DFT results

(001) Ge1 Pt1 Sr2 surface in P2$_1$/m, #11, Sr-terminated, with Pt beneath
functional: r2SCAN
direction-averaged surface stress (tensile positive): 0.9 N/m